Simulation summary

HSEsol run on Au₂Sn in I4/mmm finished: calculated bandgap energy = 0.00 eV
r2SCAN meta-GGA run on CaIrRu in Imma finished: a-axis length = 5.429 Å, b lattice parameter = 5.080 Å, lattice parameter c = 7.687 Å, density = 10.45 g cm⁻³, average distance from each atom to its closest neighbor = 2.751 Å, mean Ru–neighbor distance (12 nearest neighbors) = 2.889 Å
HSE06 hybrid DFT run on ZnIn₅Te₈ in C2, neutral In vacancy (V_In) (site 1 of 4), 28-site supercell, all Δμ = 0 relative to the elemental phases (remark: doubtful: it includes the strain energy of another functional's geometry) finished: defect formation energy = 0.57 eV
TASK run on (101)-oriented Ra₂TeH₂ surface in I4/mmm, 4.2 Å slab finished: ionization potential = 2.98 eV
r2SCAN+D3(BJ) run on Pd5Ag2Te in I4mm, neutral Te vacancy, 32-atom cell finished: density of electronic states g(E) within roughly 0.4 eV on either side of the Fermi level = 0.494 states/eV per atom
AM05 run on RbKPb2As2 in P3m1, neutral Li interstitial, 24-atom cell, from the pure elements (remark: doubtful: it includes the strain energy of another functional's geometry) finished: defect formation energy = 0.12 eV
r2SCAN meta-GGA run on Hf₂CoNiSi₂ in R3m, neutral Ni on the Si site (Ni_Si) (next to 3 Co and 1 Ni), calculated in a cell of 24 atoms finished: mean radial shift ⟨Δr⟩ of the defect's first neighbours (negative if inward) = -0.056 Å, largest displacement of a host atom = 0.107 Å
r2SCAN meta-GGA run on ordered Sn₀.₆Ge₀.₁Si₀.₃ in R3m, neutral Sn on the Si site (Sn_Si) (next to 1 Ge and 3 Si), 30-site supercell, all Δμ = 0 relative to the elemental phases finished: defect formation energy = -0.65 eV